Crystal, Symmetry, Functional, Remark, Relative total energy (Immm phase taken as zero) [meV per atom]
Ti3Ru, No. 225, TPSS, doubtful: it includes the strain energy of another functional's geometry, 99.27